PdAg2 (C2/m), (100) surface, 4.6 Å film by PBEsol => DOS near EF (about ±0.2 eV) 0.423 states/eV per atom
NiS (No. 225), (001) face, d_slab = 4.7 Å by PBEsol => DOS near EF (about ±0.2 eV) 0.974 states/eV per atom